Formula; System; Theory; Remark; ΔE_B(Hf 4f7/2) relative to the substrate line [eV]
amorphous HfO2 with 6.7 OH per nm²; "surface Hf atom (bonded to 6 O, and to O of the adsorbate; 3.1 Å below the adsorbate-free surface's top heavy atom) beside reacted BuPO3H2 (split into C4H10O3P (on Hf) and H (on O)), coverage 0.42 per nm²"; PBEsol ΔSCF on r2SCAN+rVV10 geometries; "its lab check passed, but had no case like this; one small patch, and a learned potential made the glass; other products may be lower; less sure for a transition metal in a compound"; 0.46